{"compound": "copper", "space_group": "Fm-3m", "system": "step along [001] on the (110) surface, not reconstructed, height of one monolayer", "method": "LDA on rescaled PBEsol geometries", "remark": "not checked against measurements; not resolved from the numerical error", "step-step interaction coefficient A (energy per unit length A/w², terrace width w) [meV Å]": 27}
{"compound": "B–Ag pair (neutral atoms, isolated)", "system": "lowest-energy state found, μ > 0 for Ag(δ+) polarity", "method": "scalar-relativistic r²SCAN", "electric dipole moment μ(r = 0.4 Å) [D]": -0.45, "electric dipole moment μ(r = 0.45 Å) [D]": -0.78, "electric dipole moment μ(r = 0.5 Å) [D]": -1.04, "electric dipole moment μ(r = 0.6 Å) [D]": -2.47, "electric dipole moment μ(r = 0.7 Å) [D]": -2.71, "electric dipole moment μ(r = 0.8 Å) [D]": -2.39}
{"compound": "WCl6 adsorbed on Ru(0001)-(2×2)-O with 0.25 ML O in hcp hollows", "system": "coverage 0.99 per nm², reacted: split into WCl4 (on O and Ru) and 2 × Cl (on Ru), 2 W-Cl bonds opened", "method": "rev-vdW-DF2", "shortest adsorbate–surface W–Ru distance [Å]": 2.54}
{"compound": "Si(100)-(2×1), with one H on each dimer atom", "system": "etch step (*Si)2(*SiH)SiF + H2O(g) → (*Si)2SiF(OH) + *SiH2 (H2O breaking the Si-Si dimer bond), 1.18 nm² cell", "method": "transition-state theory on RPBE//r²SCAN+rVV10", "remark": "r2SCAN+rVV10 missed its lab check on barriers", "log10 of the reaction rate per free site (s⁻¹) from the gas at 1 Torr and 25 °C": -19.9, "log10 of the reaction rate per free site (s⁻¹) from the gas at 1 Torr and 250 °C": -10.4, "log10 of the reaction rate per free site (s⁻¹) from the gas at 1 Torr and 600 °C": -5.2}